MACE-MPA-0 (machine-learned potential) run on CdGa4Bi4S in R3m, rhombohedral finished: B_0 = 44 GPa
PBEsol run on Ca2NiAuIn4 in Amm2 finished: B_0 = 66 GPa
MACE-MPA-0 (machine-learned potential) run on MgLaGe2 in P4/mmm, tetragonal finished: B_0 = 54 GPa
PBEsol run on Cu2GeSSe2 in Cmc21 finished: B_0 = 74 GPa
SevenNet-0+D3(BJ) (machine-learned potential) run on ZnSe2C2O6F6 in R-3 finished: B_0 = 21 GPa
PBEsol run on InAlSe2 in C2/c, monoclinic finished: B_0 = 21 GPa
PBEsol run on CaZnGe in P4/nmm, tetragonal finished: B_0 = 57 GPa
PBEsol run on MgCdF4 in I4_1md, tetragonal finished: B_0 = 88 GPa